r2SCAN meta-GGA predicts that a neutral indium-on-arsenic antisite defect in B1 indium monoarsenide (32-atom cell, In-rich growth conditions) (remark: doubtful) has a defect formation energy of -0.13 eV.

DFT-LDA gives a film with its surfaces parallel to the (10-10) planes of HfNbCSn (~8 Å thick, outermost Sn replaced by Ge) a DOS near EF (about ±0.2 eV) of 0.677 states/eV per atom.

HISS predicts that the (001) surface of Bi2SO6 (C2/c) (11.7 Å film) has a CBM depth below vacuum of 2.08 eV.

r2SCAN+D3(BJ) predicts that a neutral Se vacancy (next to 6 Sc) in ScSbSeTe2 (C2/m) (30-atom cell) has a mean outward NN displacement Δr around the defect of 0.061 Å and a maximum host-atom displacement of 0.097 Å.

r2SCAN+rVV10 predicts that the (100) surface of Zr2Ni2Sn (P42/mnm) (14.0 Å film) has a work function φ of 3.70 eV.

HSE06 hybrid DFT gives calcium-site copper in cubic Ca3PBr3 (Pm-3m, no. 221) (8.33% Cu doping) a calculated largest spacing between adjacent energy levels near the Fermi level of 2.081 eV, a calculated ε(lowest unoccupied) − ε(highest occupied) of 0.257 eV, a cell spin magnetic moment of 1 μ_B and a highest spin moment of any atom of 0.429 μ_B.

PBEsol+D3(BJ) gives the (11-20) surface of Mg7In2 (P-31m) (11.0 Å film) (remark: doubtful: it includes the strain energy of another functional's geometry) an E_surf of 1.03 J/m2.

r2SCAN+D3(BJ) gives barium-site yttrium in tetragonal BaH5O3Cl (P4/nmm, no. 129) (site fraction 1/4) a cell spin magnetic moment of 0.969 μ_B and a highest spin moment of any atom of 0.377 μ_B.

DD-RSH-CAM predicts that triclinic silicon(IV) oxide (P-1, no. 2) has a calculated largest spacing between adjacent energy levels near the Fermi level of 10.81 eV and a calculated ε(lowest unoccupied) − ε(highest occupied) of 10.81 eV. In experiments on SiO2 (phase not stated), the band gap is 9.0 eV (300 K).

r2SCAN meta-GGA gives a film with its surfaces parallel to the (100) planes of LuFe4Ge2 (~10 Å thick, outermost Ge replaced by Si) (remark: doubtful) a work function φ of 4.55 eV.

DFT (PBEsol) predicts that the (11-20) surface of Cr2MoVN4 (P-6m2) (4.1 Å film) (remark: doubtful) has a net magnetization of 0.08 Bohr magnetons per atom.

r2SCAN meta-GGA gives monoclinic Cs2BaCd2Se4 (010) (C2/m, no. 12) (t_film = 8.9 Å) an E_vac − E_VBM of 4.04 eV.

PET-OMAD-S (machine-learned potential) predicts that rhombohedral Pb3SnS3Se (R3m, no. 160) has a cell volume per atom of 25.8 A^3/atom.

N12 gives triclinic InSnSe3 (P-1, no. 2) (remark: doubtful: the average over energy may be far from the value at the Fermi level itself, and can even change the other way) a DOS near EF (about ±0.4 eV) of 0.227 states/eV per atom.

r2SCAN+rVV10 predicts that a neutral vanadium-on-hafnium antisite defect (next to 12 Fe and 4 Hf) in rhombohedral Hf3VFe8 (R3m, no. 160) (36 atoms per supercell) (remark: doubtful) has a DOS near EF (about ±0.4 eV) of 0.713 states/eV per atom, a spin polarisation of the electronic states near the Fermi level of -32.49 %, a cell spin magnetic moment of 40.75 μ_B and a highest spin moment of any atom of 2.520 μ_B.

r2SCAN+D3(BJ)-ATM predicts that tetragonal zinc tantalate (P4_2/mnm, no. 136) has an enthalpy of formation of -2.80 eV per atom.

r2SCAN+D3(BJ) predicts that a neutral vacant oxygen site (next to 2 Bi) in tetragonal BaBi4O6Cl2 (I4/mmm, no. 139) (26 atoms per supercell) has a maximum host-atom displacement of 0.447 Å.

HSE06 hybrid DFT gives rutile molybdenum(IV) oxide (110) (t_film = 13.9 Å) a calculated electronic band gap of 0.00 eV.

r2SCAN meta-GGA predicts that CoNiCu2 (P-6m2) has an enthalpy of formation of 0.09 eV per atom.

r2SCAN+rVV10 predicts that a 2D slab of trigonal chromium selenide bromide (P3m1, no. 156) (3-layer slab) has a cleavage energy Ecl of 0.32 J/m2.

DFT (PBEsol) gives orthorhombic HfZr2N (010) (Immm, no. 71) (t_film = 8.8 Å) a work function φ of 3.51 eV.

B3LYP predicts that monoclinic Cd5HgS3Se3 (Cm, no. 8) (remark: doubtful: it includes the strain energy of another functional's geometry) has an energy relative to the composition-weighted average of Hg2SSe and Cd2SSe in their R3m forms of 3.952 meV atom⁻¹.

vdW-DF3-opt2 gives tetragonal RhPt2Zn3 (101) (P4/mmm, no. 123) (t_film = 11.4 Å) (remark: doubtful: it includes the strain energy of another functional's geometry) an E_surf of 2.02 J/m2.

DFT (PBEsol) predicts that orthorhombic BaSrAg2AsSb (Imm2, no. 44) has an enthalpy of formation of -0.77 eV per atom.

r2SCAN meta-GGA gives tetragonal La4Y4Sc (100) (I4/mmm, no. 139) (t_film = 10.6 Å) a work function φ of 2.97 eV.

HSE06 hybrid DFT predicts that a 2D slab of monoclinic NbCrS5 (P2_1/m, no. 11) (2-layer slab) has a calculated electronic band gap of 0.00 eV.

r2SCAN+SOC predicts that nickel-site cobalt in rhombohedral Sc4IrNiCu2 (R-3m, no. 166) (site fraction 1/4) has a DOS near EF (about ±0.4 eV) of 0.626 states/eV per atom.

r2SCAN meta-GGA gives the (10-10) surface of Hf3Cu4Si2 (P-62m) (10.8 Å film) a ⟨dNN⟩ of 2.481 Å, a slab thickness between the outermost nuclei of 9.517 Å and a shortest interatomic distance of 2.394 Å.

DFT-LDA predicts that tetragonal PdGaAl (I4mm, no. 107) has a DOS near EF (about ±0.2 eV) of 0.234 states/eV per atom and an average Fermi velocity of 10.28 10⁵ m/s.

optB86b-vdW predicts that cubic TiW2Mn (110) (F-43m, no. 216) (t_film = 8.6 Å) has a net magnetization of 0.23 Bohr magnetons per atom.

BLYP predicts that Hf4GaSnN2 (P-6m2) has a DOS near EF (about ±0.4 eV) of 0.366 states/eV per atom.

DFT-LDA predicts that orthorhombic Ca3Rh (010) (Pnma, no. 62) (t_film = 9.3 Å) (remark: doubtful: it includes the strain energy of another functional's geometry) has an E_surf of 0.79 J/m2.